Computed values

When orthorhombic Au₃CuV₂Nb₄ (space group Amm2) is calculated with r²SCAN, the Cu–neighbour distance averaged over the 14 closest atoms is 2.956 Å.
When orthorhombic AgCuW₁₀ (space group Immm) is calculated with r²SCAN, the Cu–neighbour distance averaged over the 14 closest atoms is 2.900 Å.